Within HSE06 hybrid DFT, an As(Ga)^0 center (site 2 of 3) in Ga3BAs4 (space group P1) (32-atom cell) is found to have a calculated largest energy gap near the Fermi level of 0.487 eV and a calculated energy of the lowest unoccupied state relative to the highest occupied state of 0.322 eV.
SnThRb2S4 (space group P2/m) was studied in HSE06 hybrid DFT, where its calculated largest energy gap near the Fermi level equals 2.041 eV and its calculated energy of the lowest unoccupied state relative to the highest occupied state equals 2.041 eV.
Within HSE06 hybrid DFT, a V(Hf)^0 center in TiZrHf2O8 (space group C2/m) (36-atom cell) is found to have a calculated largest energy gap near the Fermi level of 1.996 eV, a calculated energy of the lowest unoccupied state relative to the highest occupied state of 0.694 eV, a total spin magnetic moment of the cell of 4 Bohr magnetons and a largest single-site spin moment (m_max) of 0.602 Bohr magnetons.
Within B3LYP, a Bi(As) center in Cu3As2O8 (space group P-1) (1 in 4) (remark: not the ground state; doubtful) is found to have a calculated largest energy gap near the Fermi level of 2.569 eV.
AlGa2ScN4 (space group Amm2) was studied in r²SCAN+D3(BJ)-ATM, where its calculated largest energy gap near the Fermi level equals 2.866 eV and its calculated energy of the lowest unoccupied state relative to the highest occupied state equals 2.866 eV.
An I(Po) center in La2PoH4 (space group R-3m) (1 in 4) was studied in HSE06 hybrid DFT, where its calculated largest energy gap near the Fermi level equals 1.861 eV and its calculated energy of the lowest unoccupied state relative to the highest occupied state equals 0.000 eV.
Ag3K3Sb2 (space group R-3m) was studied in r²SCAN+D4, where its calculated largest energy gap near the Fermi level equals 1.414 eV and its calculated energy of the lowest unoccupied state relative to the highest occupied state equals 1.414 eV.
When undoped In2O3 (cubic, Ia-3) is measured, the band gap is 2.6 eV (indirect, forbidden). Within HSE06 hybrid DFT, an Ag(In) center (site 1 of 2) in bixbyite diindium trioxide (space group Ia-3) (1 in 16) is found to have a calculated largest energy gap near the Fermi level of 2.110 eV, a calculated energy of the lowest unoccupied state relative to the highest occupied state of 2.110 eV, a total spin magnetic moment of the cell of 2 Bohr magnetons and a largest single-site spin moment (m_max) of 0.734 Bohr magnetons.
Within GW (G0W0 from r²SCAN), a Hg(Zn) center in silver zinc iodide (space group Pmn2_1) (1 in 4) is found to have a calculated largest energy gap near the Fermi level of 3.258 eV and a calculated energy of the lowest unoccupied state relative to the highest occupied state of 3.258 eV.
As measured, MgGeP2 (sphalerite, F-43m) has a band gap of 2.0 eV. Within r²SCANh, chalcopyrite magnesium germanium diphosphide is found to have a calculated largest energy gap near the Fermi level of 2.192 eV and a calculated energy of the lowest unoccupied state relative to the highest occupied state of 2.192 eV.
Within r2SCAN meta-GGA, a neutral O vacancy in LiAc2FeO6 (space group Fm-3m) (40-atom cell) (remark: not the ground state) is found to have a calculated largest energy gap near the Fermi level of 0.503 eV and a calculated energy of the lowest unoccupied state relative to the highest occupied state of 0.000 eV.
Be4NaAs3 (space group P4/mmm) was studied in r2SCAN meta-GGA, where its calculated largest energy gap near the Fermi level equals 0.563 eV and its calculated energy of the lowest unoccupied state relative to the highest occupied state equals 0.563 eV.